Computed values

CdLiVO4 in Cmcm, orthorhombic, at a pressure of 5 GPa | r²SCAN | V/N: 12 Å³ per atom